Simulation summary

Sc4CCl5 in C2/m, #12 was studied in DFT (r2SCAN), where its enthalpy of formation equals -2.0 eV per atom.
Within DFT (r2SCAN), CaRuGe2 in P21/m, #11 is found to have an enthalpy of formation of -0.5 eV per atom.
Within r2SCAN+rVV10, Rb2NpI2Br4 in C2/m, #12 is found to have an enthalpy of formation of -1.7 eV per atom.
K2U2TiS6 in C2/m, #12 was studied in r2SCAN+rVV10, where its enthalpy of formation equals -1.7 eV per atom.
Within DFT (r2SCAN), ThCoC2 in Amm2, #38 is found to have an enthalpy of formation of -0.3 eV per atom.
Within DFT (r2SCAN), HfTiMn4 in R3m, #160 is found to have an enthalpy of formation of -0.1 eV per atom.
ScMnPd2 in Fm-3m, #225 was studied in DFT (r2SCAN), where its enthalpy of formation equals -0.7 eV per atom.
Within DFT (r2SCAN), Fe3Ni12Zn in P4/mmm, #123 is found to have an enthalpy of formation of -0.1 eV per atom.
Within r2SCAN+rVV10, Ba8RuAg2 in C2/m, #12 is found to have an enthalpy of formation of 0.0 eV per atom.
Within DFT (r2SCAN), V5Cr5P6 in Amm2, #38 is found to have an enthalpy of formation of -0.6 eV per atom.
Rb2AmP4O12 in I-4, #82 was studied in DFT (r2SCAN), where its enthalpy of formation equals -2.5 eV per atom.
Within DFT (r2SCAN), YCoB2 in Pnma, #62 is found to have an enthalpy of formation of -0.5 eV per atom.